First-principles data

According to PBE+D3(BJ), Bi on the S site (site 2 of 2) in trigonal Mo2S2SeTe (P3m1, No. 156) (1/8 substitution) has a unit cell dimension a of 3.289 angstrom, a lattice parameter c of 12.79 angstrom, a mean distance between the dopant and its 3 nearest neighbours of 2.835 angstrom and a per-atom volume change ΔV/V_0 of 2.536 %.

At the DFT (PBE) level, tetragonal Lu2CdS4 (lutetium cadmium sulfide) (I4_1/amd, No. 141) shows a unit cell dimension a of 7.860 angstrom and a lattice parameter c of 11.11 angstrom.

At the DFT (PBE) level, Bi substituting for S (site 4 of 7) in Hg4Zn4S7Se (P3m1) (4.76% Bi) shows a unit cell dimension a of 4.052 angstrom, a lattice parameter c of 27.28 angstrom, a mean distance between the dopant and its 4 nearest neighbours of 2.782 angstrom and a per-atom volume change ΔV/V_0 of 1.735 %.

According to DFT (PBEsol), monoclinic BAl4As3Sb2 (Cm, No. 8) has a unit cell dimension a of 6.977 angstrom, a lattice parameter b of 4.046 angstrom, a lattice parameter c of 16.86 angstrom, a D_calc of 4.135 g/cm³, a mean nearest-neighbor separation of 2.410 angstrom and a mean nearest-neighbor distance d_NN(B) of 2.077 angstrom.

According to DFT (PBEsol), trigonal Cd3HgSTe3 (P3m1, No. 156) has a unit cell dimension a of 4.482 angstrom and a lattice parameter c of 14.65 angstrom.

According to DFT (PBE), Ta on the Ge site in orthorhombic HfGe2TiO8 (Cmmm, No. 65) (1/4 substitution) has a unit cell dimension a of 6.560 angstrom, a lattice parameter b of 6.641 angstrom, a lattice parameter c of 6.076 angstrom, a mean distance between the dopant and its 6 nearest neighbours of 2.002 angstrom and a per-atom volume change ΔV/V_0 of 3.218 %.

At the DFT (PBEsol) level, Se substituting for As in zinc-blende GaAs (F-43m) (1 in 16) shows a unit cell dimension a of 5.714 angstrom, a mean distance between the dopant and its 4 nearest neighbours of 2.568 angstrom and a per-atom volume change ΔV/V_0 of 1.283 %.

According to DFT (PBEsol), Sb on the Ir site in cubic IrS2 (iridium sulfide) (Pa-3, No. 205) (with 25% antimony) has a unit cell dimension a of 5.890 angstrom, a mean distance between the dopant and its 6 nearest neighbours of 2.690 angstrom and a per-atom volume change ΔV/V_0 of 11.40 %.

According to DFT (PBE), BaSrF4 (R-3m) has a unit cell dimension a of 4.297 angstrom and a lattice parameter c of 20.99 angstrom.

At the DFT (PBE) level, a nanosheet of Sn3Se2S4 shows a unit cell dimension a of 6.506 angstrom, a lattice parameter b of 11.27 angstrom and a thickness t measured between outermost atomic centres of 3.254 angstrom.

At the DFT (PBEsol) level, tetragonal HfO2 (hafnium oxide) (P4_2/nmc, No. 137) shows a unit cell dimension a of 3.570 angstrom, a lattice parameter c of 5.141 angstrom and a D_calc of 10.67 g/cm³. As measured, HfO2 (phase not stated) has a density of 10.2 g/cm³.

At the DFT (LDA) level, Cu on the Mn site in cubic Ta-Mn-Ru-Al compound TaMnRuAl (F-43m, No. 216) (with 25% copper) shows a unit cell dimension a of 6.007 angstrom, a mean distance between the dopant and its 8 nearest neighbours of 2.629 angstrom and a per-atom volume change ΔV/V_0 of 0.540 %.